DFT results

Task: estimate the ωB97M-V/SMD//B3LYP-D4 with no outer waters result for the aqueous [Mg(C4H5O6)(H2O)5]⁺ ion (octahedral, singlet, ligand bound by 1 carboxyl O, protonated at alcohol O ×2 and carboxyl O; ligand, in any protonation state: L-tartrate).
Answer: intrinsic atomic orbital charge on Mg 1.65 e, intrinsic atomic orbital charge on the L-tartrate ligand -0.79 e, mean intrinsic atomic orbital charge per water ligand 0.03 e and intrinsic atomic orbital charge on the most positive H 0.435 e

Q: What does LAK on r2SCAN geometries give for an O atom (bonded to 4 Zn; 2.57 Å from the defect) at an O vacancy holding one H (charge +1; as H on metal; the missing O was bonded to 2 In and 2 Zn; nearest metals Zn at 2.0 Å, Zn at 2.0 Å, In at 2.2 Å, In at 2.9 Å and Zn at 3.2 Å) in a-InZnO (In:Zn = 1:5) (remark: such values missed their lab check; a learned potential made the glass)?
A: The quadrupole coupling C_Q of ¹⁷O is 1.77 MHz.

Task: estimate the HSE06 hybrid DFT result for a defect pair of Hf replacing Al and an O interstitial in α-Al2O3 in R-3c, No. 167 (charge +2, spin 1/2, about C1 symmetry, nucleus: O with 3 Al at 1.86 to 2.01 Å and 1 Hf at 1.99 Å, 2.37 Å from the atom with the most spin).
Answer: principal ¹⁷O hyperfine value (smallest in size) 1.96 MHz, principal ¹⁷O hyperfine value (middle in size) 2.03 MHz, principal ¹⁷O hyperfine value (largest in size) -13.9 MHz and core-polarization part of the isotropic ¹⁷O hyperfine coupling 4.12 MHz

Task: estimate the r2SCAN+rVV10 on rescaled r2SCAN geometries result for the V_Al–P complex in OsAl in Pm-3m, No. 221 (phosphorus with 8 Os and 6 Al in its coordination shell) (remark: not checked against measurements; the lone vacancy reconstructs, with one Os atom moved from its own site to a site of Al).
Answer: binding energy of interstitial P to the vacancy (positive if they attract, without zero-point energy) 6.72 eV and binding energy of interstitial P to the vacancy (positive if they attract, with zero-point energy from r2SCAN) 6.77 eV

Task: estimate the RPBE//r2SCAN+rVV10 result for the reaction Sn* + 4 F* + 3 H(Me2amd)(g) → Sn vacancy + SnF(Me2amd)3(g) + 3 HF(g) (Me2amd = N,N'-dimethylacetamidinate) at a top Sn atom (originally bonded to 6 F) on SnF4(001) surface (1.65 nm² slab cell) (remark: r2SCAN+rVV10 missed its lab check on which materials etch).
Answer: overall reaction energy per atom removed 2.37 eV

Task: estimate the transition-state theory with Eckart tunneling on ωB97M-V//ωB97X-D3(BJ) result for the gas-phase protolysis Ir(Me-amd)(CO)2 + HCl → IrCl(CO)2 + HMe-amd (HMe-amd: N,N'-dimethylacetamidine, Me-amd: N,N'-dimethylacetamidinate) (remark: this method missed its lab check on rates; overstated, as the saddle lies below the reactants; the pair may be trapped as a complex).
Answer: log10 of the reaction probability per collision (100 °C, high-pressure limit) -7.2, log10 of the reaction probability per collision (200 °C, high-pressure limit) -5.3, log10 of the reaction probability per collision (300 °C, high-pressure limit) -5.0 and log10 of the reaction probability per collision (400 °C, high-pressure limit) -4.9

Q: What does harmonic transition-state theory on rev-vdW-DF2 give for the reaction Ru(dmpd)* → Ru* + dmpd* on Ru(10-15) precovered with 13.3 O per nm² (1.35 nm² cell, dmpd: 2,4-dimethylpentadienyl) (remark: this method missed its lab check on clean surfaces' barriers; the layer rearranges into a higher form than its reference, and a lower one may exist; the surface itself rearranges; the search may have missed a lower arrangement of the layer; only an estimate, as no saddle converged)?
A: The log10 of the backward rate constant in s⁻¹ (300 °C, per site at unit coverages) is -6.2.

Q: What does PBE0-D3(BJ)/SMD//B3LYP-D4 with 12 explicit outer waters give for the aqueous equilibrium [Ru(C2H3O2)2(H2O)4]⁺ ⇌ [Ru(C2H3O2)2(OH)(H2O)3] + H⁺ (ligand, in any protonation state: acetate) (remark: the same calculation in ωB97M-V/SMD missed its lab check; the method's mean absolute error on like measurements is 2.2 log units)?
A: The pKa at 25 °C is 2.6.

Q: What does r2SCAN+rVV10 give for an O vacancy with added 2 F near the interface of amorphous HfO2 on monolayer MoS2 (1.1 Å into the amorphous HfO2 from interface 1) (remark: one site in one model; the defect moves or rebonds away from this site; a lower structure may be missing; not checked against measurements)?
A: The binding energy (positive if bound) relative to 2 separate atoms of interstitial F 5.1 Å into the amorphous HfO2 (Fermi level at the VBM of monolayer MoS2) is 2.87 eV, the binding energy (positive if bound) relative to 2 separate atoms of interstitial F 5.1 Å into the amorphous HfO2 (Fermi level at mid-gap of monolayer MoS2) is 2.87 eV and the binding energy (positive if bound) relative to 2 separate atoms of interstitial F 5.1 Å into the amorphous HfO2 (Fermi level at the CBM of monolayer MoS2) is 2.87 eV.

Task: estimate the ωB97X-V result for the exit-channel complex of the gas-phase MoHCl4 + AlH3 → MoH2Cl3 + AlH2Cl ligand exchange (S = 1/2).
Answer: Al-Cl distance (bond that the reaction forms) 2.10 Å and Al-Cl Mayer bond order (bond that the reaction forms) 1.17

Q: What does HSE06 hybrid DFT give for a defect pair of an As-on-B antisite defect and an As-on-B antisite defect in zinc-blende BAs (global-minimum configuration found for each charge state) (remark: the spin is unsure; the pair may not be bound; not checked against measurements)?
A: The change in formation energy at a hydrostatic volume change of -1.5% (charge +2, Fermi level at the valence band top) is 481 meV, the change in formation energy at a hydrostatic volume change of +1.5% (charge +2, Fermi level at the valence band top) is -468 meV, the change in formation energy at -2% biaxial strain in the (001) plane in the most favourable orientation (charge +2, Fermi level at the valence band top) is 1046 meV, the change in formation energy at +2% biaxial strain in the (001) plane in the most favourable orientation (charge +2, Fermi level at the valence band top) is -648 meV, the change in formation energy at -1% strain under uniaxial stress along [110] in the most favourable orientation (charge +2, Fermi level at the valence band top) is 332 meV and the change in formation energy at +1% strain under uniaxial stress along [110] in the most favourable orientation (charge +2, Fermi level at the valence band top) is -188 meV.

Task: estimate the optB88-vdW//rev-vdW-DF2 result for the formation of Ir(CO)3* and CH2CHCH2* from Ir(CH2CHCH2)(CO)3* on the (211) facet of Ir already carrying 2.2 CH2CHCH2* per nm² (slab cell with a surface area of 1.82 nm²) (remark: the same calculation in rev-vdW-DF2 missed its lab check on clean surfaces' barriers; it may split as it lands; only an estimate, as no saddle converged).
Answer: activation barrier from the adsorbed reactant 0.49 eV